compound & system & method & remark & result \\
\hline
hydroxylated (0001) surface of α-Al2O3 with a bridging OH coverage of 15.3 per nm² & ordered monolayer of the silanetriol C11H26O3Si (O-H* + R-Si(OH)3 → O-Si(OH)2R* + H2O, R = undecyl) & optB88-vdW on rev-vdW-DF2 geometries & not checked against measurements; the silanes aren't cross-linked; a small difference, which magnifies errors & reaction energy per additional molecule as coverage goes from 3.41 to 5.11 nm⁻² (negative if favourable) -0.4 eV \\
pristine (100) facet of Cu & ordered monolayer of the carboxylic acid C3H6O2 (R-COOH → RCOO* + ½ H2, R = ethyl) & r2SCAN+rVV10 on rev-vdW-DF2 geometries & not checked against measurements; a small difference, which magnifies errors & reaction energy per additional molecule as coverage goes from 3.94 to 4.51 nm⁻² (negative if favourable) -1.4 eV; reaction energy per additional molecule as coverage goes from 4.51 to 5.26 nm⁻² (negative if favourable) -1.5 eV \\
pristine (0001) facet of Ru & ordered monolayer of the carboxylic acid C5H10O2 (R-COOH → RCOO* + ½ H2, R = butyl) & r2SCAN+rVV10 on rev-vdW-DF2 geometries & not checked against measurements; a small difference, which magnifies errors & reaction energy per additional molecule as coverage goes from 3.97 to 4.54 nm⁻² (negative if favourable) -3.1 eV; reaction energy per additional molecule as coverage goes from 4.54 to 5.29 nm⁻² (negative if favourable) -0.8 eV \\
pristine (110) facet of Mo & ordered monolayer of the carboxylic acid C13H10O2 (R-COOH → RCOO* + ½ H2, R = biphenyl-4-yl) & rev-vdW-DF2 & not checked against measurements; a small difference, which magnifies errors; at one density or more, a carboxylate has bent over, and binds through its carbon too & reaction energy per additional molecule as coverage goes from 3.58 to 4.09 nm⁻² (negative if favourable) -2.8 eV; reaction energy per additional molecule as coverage goes from 4.09 to 4.77 nm⁻² (negative if favourable) -2.2 eV \\
amorphous Si3N4 with F and NH surface densities of 4.3 and 4.3 nm⁻², respectively & inhibitor layer of (dimethylamino)trimethylsilane (bound by SiMe3(NMe2) → SiC3H9* + C2H6N*, opening a bond of the surface), supercell area of 1.16 nm² & r2SCAN+rVV10 & this method missed its lab check on layers' densities and losses; another form might fill its gaps; one patch of a glass that a learned potential made; the slab has a lower form; this layer may not form & ΔE per molecule added, θ = 0 → 0.9 nm⁻² -0.82 eV; ΔE per molecule added, θ = 0.9 → 1.7 nm⁻² 1.27 eV \\
pristine (0001) facet of Co & ordered monolayer of the amine C6H7N (R-NH2 → RNH2*, R = phenyl) & rev-vdW-DF2 & not checked against measurements; a small difference, which magnifies errors & reaction energy per additional molecule as coverage goes from 3.17 to 3.81 nm⁻² (negative if favourable) -0.8 eV; reaction energy per additional molecule as coverage goes from 3.81 to 4.76 nm⁻² (negative if favourable) 0.4 eV \\
pristine (110) facet of W & ordered monolayer of the thiol C12H10S (R-SH → RS* + ½ H2, R = biphenyl-4-yl) & r2SCAN+rVV10 on rev-vdW-DF2 geometries & not checked against measurements; a small difference, which magnifies errors & reaction energy per additional molecule as coverage goes from 3.54 to 4.04 nm⁻² (negative if favourable) -2.7 eV; reaction energy per additional molecule as coverage goes from 4.04 to 4.72 nm⁻² (negative if favourable) -3.5 eV \\
α-cristobalite SiO2(101) with 4.9 single silanols per nm² & ordered monolayer of the silanetriol C8H20O3Si (O-H* + R-Si(OH)3 → O-Si(OH)2R* + H2O, R = octyl) & optB88-vdW on rev-vdW-DF2 geometries & not checked against measurements; the silanes aren't cross-linked; a small difference, which magnifies errors & reaction energy per additional molecule as coverage goes from 2.45 to 4.90 nm⁻² (negative if favourable) -1.5 eV \\